{"compound": "CdAg₂SiS₄(0 1 0) slab", "space_group": "Pmn2₁, no. 31", "method": "DFT (r2SCAN)", "VBM depth below vacuum [eV]": 5.66}
{"compound": "ScSe2", "space_group": "C2/m", "system": "(20-1) surface", "method": "DFT (r2SCAN)", "VBM depth below vacuum [eV]": 5.50}
{"compound": "Ge₃P₄(1 0 0) slab", "space_group": "P4̄3m, no. 215", "method": "DFT (r2SCAN)", "VBM depth below vacuum [eV]": 5.20}
{"compound": "LaC₂IO₆(1 1 0) slab", "space_group": "C2/c, no. 15", "method": "r2SCAN+rVV10", "VBM depth below vacuum [eV]": 6.65}
{"compound": "InZnAsSe(112̄0) slab", "space_group": "R3m, no. 160", "method": "r2SCAN+rVV10", "VBM depth below vacuum [eV]": 5.41}
{"compound": "Hg₂₇SeS₂₆(1 1 0) slab", "space_group": "F4̄3m, no. 216", "method": "DFT (r2SCAN)", "VBM depth below vacuum [eV]": 5.75}
{"compound": "stannane (SnH₄)", "space_group": "C2/c, no. 15", "system": "(1 0 1̄) surface plane", "method": "r2SCAN+rVV10", "VBM depth below vacuum [eV]": 7.45}
{"compound": "SmKSe₂(101̄4) slab", "space_group": "R3̄m, no. 166", "method": "r2SCAN+rVV10", "remark": "4f levels left out", "VBM depth below vacuum [eV]": 4.93}
{"compound": "MoMnSeO₆(0 0 1) slab", "space_group": "P2₁2₁2, no. 18", "method": "r2SCAN+U+rVV10", "VBM depth below vacuum [eV]": 7.86}
{"compound": "BiO(NO3)", "space_group": "Aem2", "system": "(100) surface", "method": "DFT (r2SCAN)", "VBM depth below vacuum [eV]": 8.50}
{"compound": "ZnNiSi2O6", "space_group": "C2/c", "system": "(010) surface", "method": "r2SCAN+U", "VBM depth below vacuum [eV]": 7.20}
{"compound": "alpha-LiFeO2-type lithium indium oxide(1 0 0) slab", "method": "DFT (r2SCAN)", "VBM depth below vacuum [eV]": 5.62}
{"compound": "Mg₉CuO₁₀(1 1 3) slab", "space_group": "C2/m, no. 12", "method": "r2SCAN+U+rVV10", "VBM depth below vacuum [eV]": 4.77}
{"compound": "CaGaO₄B(0 1 0) slab", "space_group": "Ccc2, no. 37", "method": "DFT (r2SCAN)", "VBM depth below vacuum [eV]": 6.42}
{"compound": "magnesium nitride chloride (Mg₂NCl)", "space_group": "R3̄m, no. 166", "system": "(0001) surface plane", "method": "r2SCAN+rVV10", "VBM depth below vacuum [eV]": 5.84}
{"compound": "WMnLuKO₆(0 0 1) slab", "space_group": "P2₁, no. 4", "method": "r2SCAN+U", "VBM depth below vacuum [eV]": 2.86}
{"compound": "nickel tungstate (NiWO₄)", "space_group": "Cmmm, no. 65", "system": "(0 1 0) surface plane", "method": "DFT (r2SCAN)", "VBM depth below vacuum [eV]": 6.37}
{"compound": "black dioptase (copper metasilicate)", "system": "(101̄1) surface plane", "method": "r2SCAN+U", "VBM depth below vacuum [eV]": 6.97}
{"compound": "Pb₃B₂O₆(0 0 1) slab", "space_group": "C2/m, no. 12", "method": "r2SCAN+rVV10", "VBM depth below vacuum [eV]": 5.40}
{"compound": "cesium carbonate (Cs₂CO₃)", "space_group": "P2₁/c, no. 14", "system": "(1 0 0) surface plane", "method": "r2SCAN+rVV10", "VBM depth below vacuum [eV]": 3.86}
{"compound": "sulvanite VCu₃S₄(1 0 0) slab", "method": "DFT (r2SCAN)", "VBM depth below vacuum [eV]": 4.55}
{"compound": "Ta₂Mn₄O₉(0001) slab", "space_group": "P3̄c1, no. 165", "method": "r2SCAN+U", "VBM depth below vacuum [eV]": 4.37}
{"compound": "ErBa₂O₃Br(0 0 1) slab", "space_group": "P4/nmm, no. 129", "method": "DFT (r2SCAN)", "remark": "4f levels left out", "VBM depth below vacuum [eV]": 6.36}
{"compound": "In₂CdAg₂S₅(1 1 0) slab", "space_group": "I4̄2d, no. 122", "method": "DFT (r2SCAN)", "VBM depth below vacuum [eV]": 6.08}
{"compound": "wolframite-type scandium tantalate(0 1 0) slab", "space_group": "P2/c, no. 13", "method": "DFT (r2SCAN)", "VBM depth below vacuum [eV]": 7.29}
{"compound": "Nd₃NaGeS₇(101̄0) slab", "space_group": "P6₃, no. 173", "method": "DFT (r2SCAN)", "remark": "4f levels left out", "VBM depth below vacuum [eV]": 4.21}
{"compound": "ilmenite-type TlSbO₃(0001) slab", "method": "r2SCAN+rVV10", "VBM depth below vacuum [eV]": 5.55}
{"compound": "LaVO4", "space_group": "P21/c", "system": "(011) surface", "method": "DFT (r2SCAN)", "VBM depth below vacuum [eV]": 7.35}
{"compound": "ordered AlSb₀.₅P₀.₅(1 1 0) slab", "space_group": "I4̄2d, no. 122", "method": "DFT (r2SCAN)", "VBM depth below vacuum [eV]": 5.48}
{"compound": "In₂BeSiN₄(1 1 0) slab", "space_group": "I4̄2m, no. 121", "method": "DFT (r2SCAN)", "VBM depth below vacuum [eV]": 5.09}
{"compound": "MoY₆O₁₂(0001) slab", "space_group": "R3̄, no. 148", "method": "DFT (r2SCAN)", "VBM depth below vacuum [eV]": 6.11}
{"compound": "ordered Ga₀.₅Al₁.₅O₃(0 0 1) slab", "space_group": "P1̄, no. 2", "method": "DFT (r2SCAN)", "VBM depth below vacuum [eV]": 7.19}